DFT (PBE) gives Al4As3P (P-43m) (remark: doubtful: it includes the strain energy of another functional's geometry) an energy of mixing from AlAs and AlP in the F-43m structure of 6.477 meV/atom.